First-principles data

compound  symmetry  system  theory  volume [Å³ per atom]
B4GeZn  Pmmm  at 6 GPa  DFT (LDA)  8.9